Computed values

At the r2SCAN+U level, CaInMoF6 in P-31c shows a T_C of 0.68 K, a T_ord (mean field) of 0.82 K, a Curie–Weiss temperature of 0.82 K, an energy span of the magnon dispersion of 0.20 meV, a spin-wave stiffness of 1.1 meV Å² and an exchange stiffness A of 0.01 pJ/m.

At the r2SCAN+U level, KV(SO4)2 in R-3 shows a T_C of 1.9 K, a T_ord (mean field) of 3.9 K, a Curie–Weiss temperature of 3.9 K and an energy span of the magnon dispersion of 1.5 meV.

According to r2SCAN+rVV10, KLiOsBr6 in P-31c has a T_C of 11 K, a T_ord (mean field) of 14 K, a Curie–Weiss temperature of 14 K, an energy span of the magnon dispersion of 5.2 meV, a spin-wave stiffness of 29 meV Å² and an exchange stiffness A of 0.08 pJ/m.

At the r2SCAN+U level, PbMnO(BO3) in Pnma shows a T_C of 73 K, a T_ord (mean field) of 131 K, a Curie–Weiss temperature of 131 K, an energy span of the magnon dispersion of 35 meV, a spin-wave stiffness of 39 meV Å² and an exchange stiffness A of 0.71 pJ/m.

At the r2SCAN+U level, LaCrTaO6 in P-31c shows a T_C of 12 K, a T_ord (mean field) of 16 K, a Curie–Weiss temperature of 16 K, an energy span of the magnon dispersion of 5.4 meV, a spin-wave stiffness of 21 meV Å² and an exchange stiffness A of 0.14 pJ/m.

At the r2SCAN+U level, KMo(SO4)2 in P-3 shows a T_C of 5.0 K, a T_ord (mean field) of 10 K, a Curie–Weiss temperature of 10 K and an energy span of the magnon dispersion of 2.7 meV.

At the r2SCAN+U level, V(PO4)F in C2/c shows a T_C of 7.7 K, a T_ord (mean field) of 13 K, a Curie–Weiss temperature of 13 K, an energy span of the magnon dispersion of 12 meV, a spin-wave stiffness of 15 meV Å² and an exchange stiffness A of 0.08 pJ/m.

At the r2SCAN+U level, LiVP2O7 in P21 shows a T_C of 6.5 K, a T_ord (mean field) of 8.5 K, a Curie–Weiss temperature of 8.5 K, an energy span of the magnon dispersion of 3.4 meV, a spin-wave stiffness of 11 meV Å² and an exchange stiffness A of 0.07 pJ/m.